SnZnK2F6 (#148)
functional: DFT (r2SCAN)
conduction-band effective mass: 0.94 mₑ

Pa2CrTlO8 (#65)
functional: DFT (r2SCAN)
conduction-band effective mass: 0.83 mₑ

Cs2CuBr7 (I4/mmm)
functional: r²SCAN+rVV10
conduction-band effective mass: 0.30 mₑ

ReY3O7 (#20)
functional: DFT (r2SCAN)
conduction-band effective mass: 4.00 mₑ

LaPN2 (C2/c)
functional: DFT (r2SCAN)
conduction-band effective mass: 0.75 mₑ

In4ScCl7 (#12)
functional: r²SCAN+rVV10
conduction-band effective mass: 2.90 mₑ

TmSbO4 (#14)
functional: DFT (r2SCAN)
conduction-band effective mass: 0.50 mₑ

Cd2SbCl (#122)
functional: r²SCAN+rVV10
conduction-band effective mass: 0.12 mₑ

C12H12CdO6 (C2/c)
functional: r²SCAN+rVV10
conduction-band effective mass: 5.40 mₑ

AcH2F6 (#12)
functional: DFT (r2SCAN)
conduction-band effective mass: 26.00 mₑ

FrVS3 (P-1)
functional: r²SCAN+rVV10
conduction-band effective mass: 6.00 mₑ

PuBe2KCl8 (#148)
functional: r²SCAN+rVV10
conduction-band effective mass: 31.00 mₑ

Er2H2IBr3 (P3m1)
functional: r²SCAN+rVV10
conduction-band effective mass: 0.97 mₑ

ZnLuCsS3 (#63)
functional: r²SCAN+rVV10
conduction-band effective mass: 0.58 mₑ

C18H12N2O4 (#2)
functional: r²SCAN+rVV10
conduction-band effective mass: 6.20 mₑ

C8H4KNO2 (#14)
functional: r²SCAN+rVV10
conduction-band effective mass: 6.30 mₑ